We ran r2SCAN ΔSCF on r2SCAN+rVV10 geometries on an N atom (bonded to 2 C, and to Si of the surface) of intact adsorbed imidazole on F/a-SiO2 at 4.1 F atoms nm⁻² (surface concentration Γ = 0.69 nm⁻²) (remark: its lab check passed, but had no case like this; one small patch, and a learned potential made the glass; the surface is metastable, as it has a lower form) and found that its core-level N 1s binding energy (from the vacuum level of the adsorbate-free surface, calibrated to one measured line) is 406.70 eV.
We ran PBEsol ΔSCF on r2SCAN+rVV10 geometries on a surface N atom (bonded to H and Si, and to Si of the adsorbate; 0.1 Å below the adsorbate-free surface's top heavy atom) beside the adsorbed product of the step N-H* + N-SiH(NMe2)2* → (N)2SiH(NMe2)* + HNMe2 (earlier: SiH(NMe2)3 binds at N-H and loses NMe2 as HNMe2) on β-Si3N4(0001) surface with 6.0 NH2 and 6.0 NH groups per nm² (surface concentration Γ = 0.67 nm⁻²) (remark: its lab check passed, but had no case like this; the product may have lower forms) and found that its core-level N 1s binding energy (from the vacuum level of the adsorbate-free surface, calibrated to one measured line) is 401.20 eV and its core-level N 1s binding-energy shift (relative to the substrate's own line) is 0.65 eV.